Computed values

compound, case, method, remark, result
pristine (0001) facet of α-phase Al2O3, "B atom (bonded to 3 H, and to O of the surface) of intact adsorbed BH3, 0.73 nm⁻² coverage", r²SCAN+rVV10, -, B-H bond length (min) 1.19 Å; maximum B–H bond length 1.32 Å; bond length between adsorbate B and surface O 1.56 Å; Δz above the uppermost heavy atom of the adsorbate-free surface 1.5 Å
"fluorinated wurtzite ZnO(10-10), with 11.9 F per nm²", "B atom (in B2H6; bonded to 4 H) of reacted B2H6 (rearranged), coverage 0.75 per nm²", r²SCAN+rVV10, "the surface is metastable, as it has a lower form; other products may be lower", B-H bond length (min) 1.19 Å; maximum B–H bond length 1.30 Å; Δz above the uppermost heavy atom of the adsorbate-free surface 0.4 Å